a TaHfC₂(112̄0) slab (space group R3̄m) (4.8 Å thick) was studied in DFT (PBEsol), where its vacuum work function equals 3.89 eV.
Within r2SCAN+SOC, Ta2CN (space group Imm2) is found to have a mean density of states in a window of roughly ±0.2 eV centred on E_F of 0.501 states/eV per atom.
SrHCl (space group P4/nmm) was studied in DFT (PBE), where its a-axis lattice constant equals 4.128 Å, its cell length c equals 7.029 Å, its theoretical density equals 3.440 g/cm3, its mean nearest-neighbour distance equals 2.701 Å and its average distance from Cl to its 9 nearest neighbors equals 3.157 Å. In experiments on SrHCl (P4/nmm), a = 4.092, c = 6.947 Å (PbFCl type) and the density is 3.52 g/cm³ (PbFCl type).
Within DFT (PBE), Co₄SiV (space group Pmc2₁) is found to have a net magnetization of 0.19 μ_B/atom.
Zinc on the boron site (next to 4 As) in InB₂PAs₂ (space group P3m1) (site fraction 1/8) was studied in PET-OMAD-S (machine-learned potential), where its ΔE_sub equals -0.09 eV.
Neutral antisite lithium on the tantalum sublattice (site 1 of 2) in Ta₂LiKO₆ (space group R3) (vs. pure elements, 30 atoms/cell) was studied in DFT (PBE) (remark: doubtful: it includes the strain energy of another functional's geometry), where its formation enthalpy equals 11.70 eV.
ZrPtGe2 (space group Pmn21) was studied in vdW-DF-cx, where its mean density of states in a window of roughly ±0.2 eV centred on E_F equals 0.410 states/eV per atom.
MnCdO₂ (space group Cm) was studied in TPSS, where its net magnetization equals 1.23 μ_B/atom.
Within DFT (PBEsol), manganese on the nickel site (8-fold site) in CaCu5-type Ni₅La (site fraction 1/30) is found to have a mean density of states in a window of roughly ±0.4 eV centred on E_F of 1.062 states/eV per atom, an electron spin polarization in an energy window around E_F of -18.88 %, a net μ_spin per cell of 9.054 μ_B and a maximum site-projected spin moment of 2.856 μ_B.
A two-dimensional (2D) nanosheet of ordered GaTe₀.₅Se₀.₅ (space group P3m1) (layer number N = 1) was studied in DFT-LDA (remark: doubtful: it includes the strain energy of another functional's geometry), where its E_form equals -0.37 eV atom⁻¹.
Within SCAN, germanium on the aluminum site (site 1 of 3) in ordered In₀.₅Al₁.₅O₃ (space group R3) (site fraction 1/12) (remark: doubtful: it includes the strain energy of another functional's geometry) is found to have a ΔE_sub of 6.83 eV.
Within MEAM (force field), the (311) surface of Rh (space group Fm-3m) (8.0 Å film) is found to have a specific surface energy of 2.95 J/m2.
The (11-20) surface of wurtzite CdS (space group P63mc) (6.2 Å film) was studied in DFT (PBEsol), where its EA equals 4.05 eV. Experimentally, CdS (P63mc) has an electron affinity of 4.5 eV (n-type).
a Nb₂TaC₃(001) slab (space group Immm) (14.3 Å thick) was studied in DFT (PBE), where its specific surface energy equals 3.01 J/m2.
Within HSE06@PBE, the neutral calcium vacancy in CaCH₂O₃Cl (space group C2/m) (32-site supercell) is found to have a calculated max. energy gap near E_F of 5.427 eV and a calculated E_gap (HOMO-LUMO) of 5.427 eV.
Within MACE-MPA-0 (machine-learned potential), the neutral gallium vacancy (site 3 of 3) in ordered In₀.₅Ga₁.₅O₃ (space group Cm) (vs. pure elements, 30 atoms/cell) is found to have a formation enthalpy of 9.45 eV.
The neutral lead vacancy (next to 4 S and 2 Te) in ordered PbS₀.₈Te₀.₂ (space group I4/m) (30-site supercell) was studied in DFT (PBEsol), where its average outward breathing displacement of the defect's nearest neighbours equals 0.028 Å and its maximum host-atom displacement Δr_max equals 0.365 Å.
Within revPBE+D3(BJ), the (11-20) surface of wurtzite CdTe (space group P63mc) (4.6 Å film) is found to have an ionisation energy of 5.46 eV. When CdTe (F-43m) is measured, the ionisation energy is 5.8 eV.
A (111) slab of W (≈7 Å thick, W → Fe substitution at the outermost W sites) was studied in optB86b-vdW, where its mean density of states in a window of roughly ±0.2 eV centred on E_F equals 1.002 states/eV per atom, its electron spin polarization in an energy window around E_F equals -14.96 % and its maximum site-projected spin moment equals 2.269 μ_B.
a MoTi₃N₂(100) slab (space group Imm2) (4.2 Å thick) was studied in DFT (PBEsol) (remark: doubtful: it includes the strain energy of another functional's geometry), where its specific surface energy equals 2.07 J/m2.
Within DFT (PBEsol), the (0001) surface of CoIr2 (space group P-3m1) (12.7 Å film) is found to have a mean density of states in a window of roughly ±0.2 eV centred on E_F of 1.304 states/eV per atom, an electron spin polarization in an energy window around E_F of -14.78 % and a maximum site-projected spin moment of 1.543 μ_B.
Within PET-OMat-S (machine-learned potential), a GaAlIn₃P₅(010) slab (space group Cm) (6.0 Å thick) is found to have a specific surface energy of 0.69 J/m2.
The neutral oxygen vacancy (site 1 of 2) in ZrBaO₃ (space group P4/mmm) (referenced to the elemental phases, 30 atoms per supercell, biaxial ε_∥ = +1.5% in (001)) was studied in DFT (PBE), where its formation enthalpy equals 6.44 eV.
The (110) surface of Fe2Co3Al (space group P4/mmm) (6.1 Å film) was studied in DFT (PBE), where its mean nearest-neighbour distance equals 2.412 Å, its film thickness (nucleus to nucleus) equals 4.329 Å and its shortest interatomic distance equals 2.379 Å.